[r²SCAN with half a core hole] amorphous phase of In-Ga-Zn-O with 3:2:1 cation stoichiometry, hydroxyl's O at interstitial H (charge +1) (remark: such values missed their lab check; a learned potential made the glass; some sites include a lasting rearrangement of the glass): 1σ spread of the O K-edge absorption centroid over 32 sites = 0.25 eV, mean O K-edge absorption centroid energy of the 3 O atoms bonded to 1 Ga and 1 Zn (window 528–548 eV, broadening 1 eV, energy scale calibrated to the measured peak of ZnO) = 540.07 eV, mean O K-edge centroid energy for O bonded to 2 In (4 sites, 528–548 eV window, 1 eV broadening, calibrated against the experimental ZnO peak) = 539.90 eV, mean O K-edge absorption centroid energy of the 8 O atoms bonded to 2 In and 1 Ga (window 528–548 eV, broadening 1 eV, energy scale calibrated to the measured peak of ZnO) = 540.12 eV, mean O K-edge absorption centroid energy of the 4 O atoms bonded to 2 In and 1 Zn (window 528–548 eV, broadening 1 eV, energy scale calibrated to the measured peak of ZnO) = 539.95 eV, mean O K-edge absorption centroid energy of the 5 O atoms bonded to 1 In and 1 Ga (window 528–548 eV, broadening 1 eV, energy scale calibrated to the measured peak of ZnO) = 540.19 eV
[r²SCAN with half a core hole] amorphous In-Ga oxide (In:Ga = 2:1), O atom (of those within 4 Å) whose 1s level changes most at an O vacancy (charge 0) (remark: such values missed their lab check; a learned potential made the glass; some sites may ionize in a larger cell; some sites aren't minima in HSE06; some sites include a lasting rearrangement of the glass): 1σ spread of the O K-edge absorption centroid over 29 sites = 0.39 eV, mean O K-edge absorption centroid energy of the 4 O atoms bonded to 2 In and 1 Ga (window 528–548 eV, broadening 1 eV, energy scale calibrated to the measured peak of ZnO) = 538.61 eV, mean O K-edge absorption centroid energy of the 6 O atoms bonded to 2 In and 2 Ga (window 528–548 eV, broadening 1 eV, energy scale calibrated to the measured peak of ZnO) = 538.80 eV, mean O K-edge absorption centroid energy of the 8 O atoms bonded to 3 In and 1 Ga (window 528–548 eV, broadening 1 eV, energy scale calibrated to the measured peak of ZnO) = 538.42 eV, mean O K-edge centroid energy for O bonded to 4 In (3 sites, 528–548 eV window, 1 eV broadening, calibrated against the experimental ZnO peak) = 537.86 eV, mean O K-edge absorption centroid energy of the 5 O atoms bonded to 1 In and 2 Ga (window 528–548 eV, broadening 1 eV, energy scale calibrated to the measured peak of ZnO) = 538.96 eV